| Formula | Case | Method | Remark | Result |
|---|---|---|---|---|
| amorphous form of InGaZnO4 | In atom (bonded to 5 O and 1 H; to 5 O without the defect; 2.08 Å from the defect) at interstitial H (charge -1; as H on metal; nearest metals In at 2.1 Å, In at 2.1 Å, Zn at 2.7 Å, Ga at 2.7 Å and In at 2.7 Å) | r²SCAN | such values missed their lab check, which had only other elements; a learned potential made the glass; usually not the lowest form at this charge; the sign means little, as η is near 1 | ¹¹⁵In NMR quadrupolar coupling parameter C_Q -188 MHz; electric field gradient asymmetry parameter 0.98 |
| amorphous SiO2 with 4.1 OH per nm² | HfCl4 adsorbed on a full inhibitor layer of pivalic acid (bound by tBuCOOH + OH* → C5H9O2* + H2O; 2.8 per nm²), less one molecule per cell,, 1.45 nm² cell, gas at 10 Pa | transition-state theory on r2SCAN+rVV10 | not checked against measurements; one patch of a glass that a learned potential made; the slab has a lower form; with estimated vibrations | log₁₀ of the equilibrium fractional surface coverage of the undissociated molecule at 250 °C, reactions excluded -1.9 |